zinc-blende GaSb [F-43m], interstitial Al, charge +1; DFT-PBEsol (remark: from a small supercell, whose images affect the defect strongly; the host's gap nearly or wholly closes in this functional); Al–Ga stretching force constant for the 4 nearest Ga neighbors 2.2 eV/Å²; Al–Sb stretching force constant for the 6 nearest Sb neighbors 1.2 eV/Å²